DFT results

r2SCAN on r2SCAN+rVV10 geometries run on hydrogenated amorphous SiCN with 39 atomic percent hydrogen (simulated as Si36N22C28H54), reaction Si-N + HF → Si-F + H-N of one molecule with one Si-N bond, one representative bond, d(Si–N) = 1.72 Å, attacked Si bound to 3 N + 1 C, leaving N to 1 H + 2 Si, angles to the bond at N = 118°, 128° (remark: the same calculation in r2SCAN+rVV10 missed its lab check on reaction energies; the glass is a bond-switching model) finished: ΔEr with respect to the isolated gas molecule and the empty glass host (exothermic if < 0) = -0.32 eV
transition-state theory on HSE06-D3(BJ)//r2SCAN+rVV10 run on a-SiO2 with a surface OH coverage of 4.1 per nm², HfI4 adsorbed on a full inhibitor layer of butylphosphonic acid (bound by BuPO3H2 + OH* → PC4H10O3* + H2O; 3.4 per nm²), lateral cell area 1.45 nm², under 10 Pa of gas (remark: not checked against measurements; one patch of a glass that a learned potential made; the slab has a lower form; with estimated vibrations) finished: log10 of the equilibrium fractional coverage of the molecular (non-dissociated) precursor state at 250 °C, ignoring its reactions = 0.0
optB88-vdW run on Pt(MeCp)Me3 adsorbed on bare C54-TiSi2(001), coverage 0.64 per nm², reacted: split into PtC3H9 (on Si and Ti) and C6H7 (on Ti), 5 Pt-C bonds opened (remark: not checked against measurements; the thin slab distorts; the surface is metastable, as it has a lower form; other products may be lower) finished: ΔE_ads, reactive, from the gas phase (exothermic < 0) = -4.90 eV
PBE0-D3(BJ)//ωB97X-D3(BJ) run on gas-phase DI channel e⁻ + SO2H2 → 2e⁻ + S(O)H2⁺ + O (remark: not checked against measurements) finished: thermochemical threshold at 0 K = 14.26 eV
r2SCAN+rVV10//rev-vdW-DF2 run on CoCp(CO)2 adsorbed on Si-terminated CoSi2(111) (remark: the same calculation in rev-vdW-DF2 missed its lab check on binding energies) finished: harmonic-oscillator adsorption free energy at 10 Pa, 200 °C = -0.19 eV, harmonic-oscillator adsorption free energy at 10 Pa, 300 °C = 0.10 eV, harmonic-oscillator adsorption free energy at 10 Pa, 400 °C = 0.39 eV
r²SCAN run on InGaZnO4 in the amorphous phase, Ga atom (bonded to 5 O; 3.93 Å from the defect) at an O vacancy holding one H (charge +1; as H on metal; the missing O was bonded to 2 In and 2 Zn; nearest metals In at 2.0 Å, Zn at 2.2 Å, Zn at 2.2 Å, In at 2.6 Å and Zn at 3.2 Å) (remark: such values missed their lab check; a learned potential made the glass) finished: ⁷¹Ga NMR quadrupolar coupling parameter C_Q = 16.2 MHz, quadrupole asymmetry parameter η = 0.46
HSE06 (partly with r2SCAN force constants) + T-matrix and Boltzmann transport run on silicon, substitutional W impurity (WSi), charge q = 0, 2S = 2, n_def = 1×10²⁰ cm⁻³ (remark: the same calculation in r2SCAN missed its lab check; leaves out scattering by the defect's spin or reorientation; from a small supercell, whose images affect the defect strongly) finished: ⟨τph-def⁻¹⟩ at 1 THz (mass difference only) = 1.1 ns⁻¹, ⟨τph-def⁻¹⟩ at 1.5 THz (mass difference only) = 9.3 ns⁻¹, ⟨τph-def⁻¹⟩ at 2 THz (mass difference only) = 94 ns⁻¹, ⟨τph-def⁻¹⟩ at 3 THz (mass difference only) = 180 ns⁻¹, ⟨τph-def⁻¹⟩ at 4 THz (mass difference only) = 77 ns⁻¹, ⟨τph-def⁻¹⟩ at 6 THz (mass difference only) = 72 ns⁻¹
LAK on r2SCAN geometries run on amorphous phase of In-Ga-Zn-O with 2:1:2 cation stoichiometry, In atom (bonded to 6 O at 2.11 to 2.34 Å), non-defective cell, melt-quench realization 4 (remark: such values missed their lab check, which had only other elements; a learned potential made the glass) finished: QCC C_Q for In-115 = 188 MHz
r2SCAN+rVV10 run on calcium-doped HfO2, monoclinic P21/c polymorph, 3.12% cation-site substitution, 1.56% of O sites vacant as compensation, polar-phase (111) in-plane lattice, ε∥ = +1%, this phase in its lowest-energy epitaxial orientation, single quasirandom Hf31CaO63 supercell finished: average volume per cation = 32.90 Å^3, half the trace of the in-plane stress tensor (tensile positive) = -5.6 GPa
r2SCAN+rVV10 run on Ge(100)-(2×1) with H-Ge-Ge-H surface dimers, reaction Ge-H* + SiMe3(NMe2) → Ge-NMe2* + SiHMe3 (ligand's swap with surface hydrogen), 1.28 nm² simulation cell finished: zero-point correction to Ea from the adsorbed state = -0.03 eV, zero-point energy correction to the transition-state energy relative to the separated reactants = -0.02 eV, zero-point energy correction to the adsorption energy before reaction = 0.01 eV, change in the reaction energy on including ZPE, for separated reactants going to separated products = 0.02 eV
r²SCAN run on bixbyite indium oxide (Ia-3), O–Ga complex (O_i–Ga_In), C1-symmetric defect with net charge 0 finished: d(O–O) at the defect = 1.487 Å, total spin magnetic moment = 0 μ_B
HSE06 ΔSCF on r2SCAN geometries run on amorphous In-Zn oxide (In:Zn = 1:1), In atom (neighbours O at 2.11, 2.16, 2.26, 2.30 and 2.38 Å; H at 1.86 Å; nearest metal Zn at 3.18 Å; 1.86 Å from the defect) at an O vacancy holding one H (charge +1; as H on metal; the missing O was bonded to 4 In; nearest metals In at 2.1 Å, In at 2.2 Å, In at 2.8 Å, Zn at 3.2 Å and In at 3.2 Å) (remark: not checked against measurements; a learned potential made the glass; includes a lasting rearrangement of the glass; without the cell's charged background, about 0.2 eV higher per unit of positive charge) finished: core-electron binding energy shift ΔCEBE of In 3d from the In mean in the defect-free film = -0.16 eV
rev-vdW-DF2 run on CH3 adsorbed on the (100) facet of RuAl with Al as the terminating layer finished: smallest bond length between C of the adsorbate and Al of the surface = 2.01 Å, d(C–H) in the adsorbate = 1.10 Å
ωB97M-V//ωB97X-D3(BJ) run on the gas-phase dissociation Te(NH2) → Te + NH2 (remark: not checked against measurements) finished: bond dissociation energy at 0 K = 2.24 eV
HSE06 on r2SCAN geometries run on non-crystalline Ga-Zn oxide of metal composition Ga:Zn = 2:1, O atom (bonded to 3 Ga at 1.86 to 1.91 Å) (the higher in coupling of 2 such), non-defective cell, melt-quench realization 2 (remark: such values missed their lab check; a learned potential made the glass) finished: nuclear quadrupole coupling constant C_Q of ¹⁷O = 5.91 MHz
optB88-vdW//r2SCAN+rVV10 run on bare W(110), HfCl4 adsorbed on a full inhibitor layer of bis(dimethylamino)dimethylsilane (bound by SiMe2(NMe2)2 → SiC4H12N* + C2H6N*; 1.3 per nm²), 1.48 nm² cell (remark: not checked against measurements; it binds more strongly between the inhibitors) finished: E_ads of the molecule (negative = bound) = -0.52 eV